Within r²SCAN+rVV10, the Bi<sub>2</sub>Ir<sub>2</sub>O<sub>7</sub>(100)/NiSi<sub>3</sub>P<sub>4</sub>(100) interface is found to have an interface dipole of -0.69 eV.
Within DFT-r2SCAN, InNSm<sub>3</sub> (Pm-3m) is found to have an energy above hull of 0.0 meV/atom.
Within DFT-r2SCAN, Ir<sub>3</sub>RhSi<sub>4</sub>Sr<sub>2</sub> (P-4m2) is found to have a field gradient Vzz (Rh) of 3.47 ×10²¹ V/m².
Within DFT-r2SCAN, In<sub>5</sub>S<sub>8</sub> (F-43m) is found to have a bulk over shear modulus of 3.98.